Calculated properties

InTlRb2O4 (space group P2/m) by r2SCAN-L -> calculated widest gap near the Fermi level 1.411 eV, calculated gap between filled and empty levels 1.411 eV